Calculated properties

Crystal & Space group & Method & Remark & Result \\
\hline
CuAlSnF$_{7}$ & P1, triclinic & r2SCAN+rVV10 & - & computed band gap 1.7 eV \\
hexagonal HfZrTiMo3 & P-6m2 & r2SCAN & - & volume 18 Å³ per atom \\
KLiS & P4/nmm, tetragonal & r2SCAN+rVV10 & - & bulk modulus 32 GPa \\
Sc$_{3}$B & Pmmm, orthorhombic & r2SCAN & the magnetic order is undecided & net magnetic moment 0.1 μB per atom \\